With DFT-r2SCAN, we obtain for Y3Mg3Ag2Al (P-62m) a Mg–Al nearest-neighbor distance of 2.82 Å, a Mg–Ag nearest-neighbor distance of 2.95 Å and an Y–Ag nearest-neighbor distance of 3.12 Å. With DFT-r2SCAN, we obtain for Ca5Al5Bi (P-6m2, no. 187) (remark: metallic, and in good metals electrons carry most of the heat) a bulk-to-shear modulus ratio of 1.75, a P-wave velocity V_P of 4.88 km/s, a transverse acoustic velocity of 2.77 km/s, a Debye sound velocity v_D of 3.08 km/s, a θ_Debye of 311 K and a minimum lattice thermal conductivity of 0.67 W/m-K. Calculations on LaCo3Si7 (R-3c, no. 167) with DFT-r2SCAN yield a 5d-projected electron count per La site in the occupied bands of 2.6, a lanthanum 5d band centre (filled states only, Fermi level at zero) of -4.18 eV, a 4f-projected electron count per La site in the occupied bands of 0.3, a lanthanum 4f band centre (filled states only, Fermi level at zero) of -2.52 eV, a 3d-projected electron count per Co site in the occupied bands of 8.0 and a cobalt 3d band centre (filled states only, Fermi level at zero) of -2.51 eV. Calculations on CaPtP2O7 (Imma, no. 74) with DFT-r2SCAN yield a mean Ca Bader volume of 12.5 Å3, a mean Pt Bader volume of 17.5 Å3, a mean P Bader volume of 2.8 Å3 and a mean O Bader volume of 14.8 Å3. Calculations on Sc4GeSeS2 (P2/m) with DFT-r2SCAN yield a formation energy per atom of -1.8 eV/atom. Calculations on double perovskite Sr2MnMoO6 (P21/c, no. 14) with DFT-HSE06 yield a calculated direct band gap of 2.16 eV. Calculations on LaAu3Te3 (R-3, no. 148) with r2SCAN+rVV10 yield a mean La Bader volume of 22.0 Å3, a mean Au Bader volume of 27.0 Å3 and a mean Te Bader volume of 32.6 Å3. With r2SCAN+U, we obtain for BaNdFe2O5 (P4/mmm) a total magnetic moment without the 4f contribution of 0.00 μB per formula unit. Calculations on TaCrB (Pnma) with DFT-r2SCAN yield a C44 of 219 GPa, a C55 of 181 GPa and a C66 of 238 GPa. With DFT-r2SCAN, we obtain for IrPd (Pmmn) a modulus of elasticity in shear of 119 GPa, an E-modulus of 311 GPa, a Poisson coefficient of 0.31, a density of 17.1 g cm⁻³, a bulk modulus B of 265 GPa and a universal anisotropy factor A_U of 0.47. With r2SCAN+rVV10, we obtain for Tl2HfSe3 (P21/m) a 6s-projected electron count per Tl site in the occupied bands of 1.9, an occupied Tl 6s band centre relative to the VBM of -5.04 eV, a 6p-projected electron count per Tl site in the occupied bands of 1.0, a 5d-projected electron count per Hf site in the occupied bands of 2.6, a 4p-projected electron count per Se site in the occupied bands of 4.6 and an occupied Se 4p band centre relative to the VBM of -2.91 eV. Calculations on Y5ZrPt6 (Immm, no. 71) with DFT-r2SCAN yield a formation energy per atom of -1.2 eV/atom. With r2SCAN+rVV10 shifted to the HSE06 gap, we obtain for Li2NpSn3Se6 (C2/m, no. 12) a refractive index n (λ → ∞) of 3.35, an electronic contribution to the dielectric constant of 11.2, a real part of the complex refractive index at 589 nm of 3.21, a static electronic birefringence of 0.237, a birefringence Δn at 589 nm of 0.211 and a direct optical absorption onset E_onset at 1 μm⁻¹ of 1.23 eV. With r2SCAN shifted to the HSE06 gap, we obtain for RbRuF5 (C2/c) a refractive index n (λ → ∞) of 1.65, an electronic contribution to the dielectric constant of 2.72, a real part of the complex refractive index at 589 nm of 1.71, a static electronic birefringence of 0.110, a birefringence Δn at 589 nm of 0.204 and a direct optical absorption onset E_onset at 1 μm⁻¹ of 2.56 eV. With DFT-r2SCAN, we obtain for TaSn (P213, no. 198) an interband imaginary permittivity ε″ at 3 eV of 12 and an interband imaginary permittivity ε″ at 5 eV of 14. With r2SCAN+U, we obtain for Na2CoCl6 (P21/c, no. 14) a magnetisation μ_0M of 0.058 T. With r2SCAN+U, we obtain for FrRa2Co2F9 (R3m, no. 160) an average volume per atom of 16 Å3/atom. With DFT-r2SCAN, we obtain for NbCrRuZn (F-43m) an opaque-surface solar absorptance α_sol of 42 %, a VLT (10 nm film) of 18 % and a mean ε2 over 800–2500 nm (interband only, no Drude term) of 28. With DFT-r2SCAN, we obtain for MoO(P2O7) (Pnma, no. 62) a hole mass along the b-axis of 1.1 m₀, a hole effective mass along a of 23 m₀ and a hole effective mass along the c axis of 28 m₀. Calculations on NaPuTeSe (R3m, no. 160) with r2SCAN+rVV10 yield an effective mass of conduction electrons within the a–b plane of 9.7 m₀ and an electron effective mass m_e* along the c direction of 33 m₀. With DFT-r2SCAN, we obtain for Mg6IrIn2 (P-62m, no. 189) a width of the energy range where the principal components of Re ε differ in sign of 0.00 eV and a mean ε2 over 800–2500 nm (interband only, no Drude term) of 48. Calculations on MnPa2SeS4 (C2/m, no. 12) with DFT-r2SCAN yield a largest magnetic moment from the spin density integrated over an atomic sphere of 4.29 Bohr magnetons. Calculations on ZnCrP2O7 (P-1, no. 2) with r2SCAN+U yield an electron effective mass m_n* (density of states) of 5.8 m₀, a conduction-band effective DOS at 300 K of 3.5e+20 cm⁻³, a CB1–CB2 separation within the CBM spin channel of 0.24 eV, a separation between the spin-up and spin-down conduction band minima of 0.57 eV, a hole effective mass m_p* of 15 m₀ and a m_dh* of 12 m₀. Calculations on Hf2TaAl (P4/mmm, no. 123) with DFT-r2SCAN yield an unscreened plasma frequency of 3.93 eV, a √⟨v_F²⟩ of 3.57 ×10⁵ m/s, a product of resistivity and mean free path of 12.5 ×10⁻¹⁶ Ω m², an ω_p,min of 3.55 eV, a ħω_p (max) of 4.59 eV and a resistivity–mean free path product along the best axis of 9.15 ×10⁻¹⁶ Ω m².